DFT results

Formula & System & Functional & Remark & ⁶⁷Zn quadrupole coupling C_Q (eQV_zz/h) [MHz] \\
\hline
amorphous InGaZnO_x (In/Ga/Zn molar ratio 5/1/3) & Zn atom (bonded to 4 O; 2.78 Å from the defect) at an O vacancy with one H 3.8 Å away (charge -1; as H on metal; the missing O was bonded to 1 Ga and 2 Zn; the metals nearest to the vacant site are In at 1.6 Å, In at 1.8 Å, Zn at 1.9 Å, Zn at 3.5 Å and In at 3.6 Å) & LAK on r²SCAN geometries & such values missed their lab check; a learned potential made the glass; it may ionize in a larger cell; metals trap two of the electrons, and in HSE06 such forms are almost never as stable as charge +1 & 26.1 \\